Calculated properties

PBEsol run on Ca6SnSiNF in F-43m finished: volume = 21.9 Å^3/atom
PET-OMAD-S+D3(BJ) (machine-learned potential) run on C10H12N2O8S2 in P-1, P = 1.5 GPa (remark: without LO-TO splitting) finished: highest Γ-point phonon frequency = 3175 cm-1